- Fe4Ni15Sn in P4/mmm: r2SCAN ΔEf -0.12 eV/atom